First-principles data

rigid-ion Morse (force field) gives orthorhombic GeMgO₄Zn (space group Imma, orthorhombic) a volume per atom of 10 Å^3/atom.
DFT (PBEsol) gives tetragonal RhTi₂ (space group I4/mmm, tetragonal) ((100) plane strained biaxially by -0.5%) a volume per atom of 15 Å^3/atom.
DFT (PBEsol) predicts that rhombohedral ordered Cd₀.₂Zn₀.₈Se₀.₈Te₀.₂ (space group R3m, rhombohedral) ((112̄0) plane strained biaxially by -0.8%) has a volume per atom of 24 Å^3/atom.
MACE-MPA-0 (machine-learned potential) predicts that orthorhombic B₄InSc₃ (space group Pmmm, orthorhombic) (remark: doubtful: it relaxed to a cell whose proportions differ from the given one's by over 8%) has a volume per atom of 13 Å^3/atom.
vdW-DF2 predicts that orthorhombic AgBaGaZn₂ (space group Imm2, orthorhombic) (P = 2 GPa) has a volume per atom of 25 Å^3/atom.
DFT (r2SCAN) predicts that orthorhombic Mg₂O₃Zn (space group Immm, orthorhombic) has a volume per atom of 9 Å^3/atom.
HISS+SOC gives SrLaS2F (space group P4/nmm) a volume per atom of 24 Å^3/atom.
DFT (PBEsol) predicts that Sc6Ir3Cu2Ag (space group Immm) has a volume per atom of 17 Å^3/atom.
PET-MAD-S 1.6 (machine-learned potential) gives orthorhombic RuTa₃ (space group Cmcm, orthorhombic) a volume per atom of 17 Å^3/atom.
r2SCAN+rVV10 predicts that orthorhombic PdTa₄ (space group Fmmm, orthorhombic) has a volume per atom of 17 Å^3/atom.
rSCAN predicts that tetragonal Hf₂NbZn (space group P4/mmm, tetragonal) has a volume per atom of 19 Å^3/atom.
MS-PBEl predicts that rhombohedral Ca₂O₆PbZr (space group R3, rhombohedral) has a volume per atom of 14 Å^3/atom.